We ran HSE06-D3(BJ)//r2SCAN+rVV10 on the etch step (*O)2SiF(OH) + HF(g) + HF(g) → (*O)SiF2(OH) + *OH + HF(g) (HF breaking the Si-O back bond, with a second HF as the proton's relay) on amorphous SiO₂ with an OH coverage of 4.1 nm⁻² (site with one Si atom initially bonded to one F (1.59 Å) and three O (1.59, 1.61, 1.63 Å), 1.45 nm² surface cell) (remark: not checked against measurements; one patch of a glass that a learned potential made; one site of one small amorphous model; the reference surface relaxed to a lower form; the surface is metastable, as it has a lower form) and found that its co-adsorption energy of both molecules before reaction (negative if bound) is -1.06 eV, its reaction energy (from the separated reactants to the separated products) is -0.20 eV, its reaction energy (from the separated reactants to the separated products, at the best site found) is -0.62 eV and its reaction energy (from the separated reactants to the adsorbed products, before desorption) is -0.86 eV.